Crystal & Symmetry & System & Method & Remark & Lattice thermal conductivity at 200 K [W/(m K)] & Lattice thermal conductivity at 400 K [W/(m K)] & Lattice thermal conductivity at 600 K [W/(m K)] \\
\hline
3C-SiC & F-43m & interstitial Zn, charge +2, no free-carrier scattering, 1e20 defects/cm³ & HSE06 (partly with r2SCAN force constants) + T-matrix and Boltzmann transport & the same calculation in r2SCAN missed its lab check on dopants that give free carriers; the defect's scattering is probably a little low; may not be converged in the phonon mesh & 294 & 168 & 122 \\